Computed values

Mn3Ag2Cu5 (P4/mmm) (+1.6% biaxial strain in the (001) plane) was studied in PBEsol, where its lattice parameter a equals 2.859 Å, its length of lattice vector c equals 16.11 Å, its ρ_calc equals 8.806 g/cm^3, its average nearest-neighbor distance equals 2.567 Å, its minimum first-shell distance around Mn equals 2.521 Å and its distance from manganese to the furthest atom in its first coordination sphere equals 3.068 Å.

Within PBEsol, Cu1 Rb1 S3 Th1 (Cmcm) is found to have a Debye temperature from elastic wave velocities of 207.8 K.

Ge1 Te2 Zn1 (I4/mcm) was studied in PET-OMAD-S (machine-learned potential) (remark: without LO-TO splitting), where its maximum zone-center phonon frequency (no LO-TO splitting) equals 191 cm-1.

alpha′-Ag3In was studied in WC, where its average Fermi velocity equals 12.17 10⁵ m/s.